DFT results

Calculations on a neutral Ga-on-La antisite defect in MgLaPd2Ga [I-4m2, tetragonal] (25-atom host supercell, chemical potentials taken from the elemental phases) with PBEsol yield a formation enthalpy of 1.83 eV. With SevenNet-0 (machine-learned potential), we obtain for Nb5Pt [P-1, triclinic] an incompressibility of 189 GPa. With SOGGA, we obtain for La6SiP2S3 [C2/m, monoclinic] a density of states within about 0.4 eV of the Fermi energy of 0.352 states/eV per atom. With EV93, we obtain for Na3AgAl2B2S8 [C2, monoclinic] a lowest photon energy hν with α ≥ 10 μm⁻¹ of 4.104 eV, a R at 589 nm of 16.51 %, a n at 589 nm of 2.369, an absorption index k at 589 nm of 0.000, a n at 193 nm of 2.422 and an absorption index k at 193 nm of 1.664. With HSE06, we obtain for the (110) face of PtCu2Al [F-43m, cubic] (slab thickness = 4.2 Å) a WF of 4.74 eV. With r2SCAN, we obtain for the (100) face of ordered In0.6Ga0.4As0.2Sb0.8 [Imm2, orthorhombic] (slab thickness = 6.7 Å) a mean nearest-neighbour (NN) spacing of 2.697 Å, a slab thickness between the outermost nuclei of 5.194 Å and a smallest interatomic separation of 2.641 Å. Calculations on the (111) face of L12 PtNi3 [Pm-3m, cubic] (slab thickness = 4.2 Å) with PBEsol+DMFT yield a maximum PM-phase persistent d-shell moment of 0.608 Bohr magnetons, a largest instantaneous d-shell moment m_inst of 1.061 Bohr magnetons and a quasiparticle mass enhancement of 3.188. With HSE06, we obtain for Zr3Pd2In [P4/mmm] a theoretical bandgap of 0.00 eV.